DFT results

Task: estimate the r²SCAN result for the Mn$_\text{Ni}$ defect in Sc$_3$Ni$_2$Ga [P4/mmm, no. 123] (substitution level 1/8).
Answer: unit-cell edge length a 3.201 Å, c lattice constant 9.718 Å, average bond length at the dopant site (8 nearest neighbors) 2.731 Å and relative variation of the volume per atom -0.173 %

Q: What does HSE06 give for MgY2HfO6 [P21/c]?
A: The separation of the closest pair of atoms is 2.058 Å.

Q: What does PBEsol give for the (10-10) surface of ZrPtSi [P63mc] (10.9 Å film) (remark: doubtful: the cells may differ in a second way, such as a distortion that only some of them made, so their differences needn't come from the stated change)?
A: The surface energy σ is 2.03 J/m2.

Task: estimate the PBEsol result for the (100) face of Sc$_2$HfP$_2$ [P4/mbm, no. 127] (13.8 Å thick).
Answer: WF 3.83 eV